r²SCAN gives orthorhombic Sr2PtSn6 in Amm2, No. 38 a ρλ product along the least favorable axis of 108 ×10⁻¹⁶ Ω m².